According to r²SCAN+D4, the (01-15) surface of alpha-GeTe in R3m has a surface energy of 0.34 J/m^2.
According to r²SCAN+rVV10, a (20-1)-oriented surface of Sn5Se7 in No. 12 has a WF of 4.53 eV.